Computed values

With RPBE, we obtain for C at 7 atoms per nm² sandwiched by MnP-type NiSi(010) on either side (listed from the bottom up, close-packed rows parallel) (remark: the same calculation in r2SCAN missed its lab check; an idealized interface; a lower structure may exist) a W_sep at the weakest cut of 1.89 J/m2.

With r2SCAN-D4//PBE0-D3(BJ), we obtain for the gas-phase reaction MoO2(NEt2)2 → MoO2(NEt2) + NEt2 (remark: not checked against measurements) a BDE at 298 K of 315.6 kJ mol⁻¹.

With r2SCAN-D4//ωB97X-D3(BJ), we obtain for the gas-phase dissociative ionization e⁻ + GeCl2(NH3) → GeCl2 + NH3⁺ + 2 e⁻ (remark: not checked against measurements) a thermochemical reaction threshold ΔE(0 K) of 10.82 eV.

Calculations on SiO on Rh(211) with detailed balance with unit sticking on rev-vdW-DF2 (remark: this method missed its lab check on binding energies) yield a log₁₀ of the desorption rate coefficient in s⁻¹ at 200 °C of -24.6, a log₁₀ of the desorption rate coefficient in s⁻¹ at 300 °C of -17.4 and a log₁₀ of the desorption rate coefficient in s⁻¹ at 400 °C of -12.4.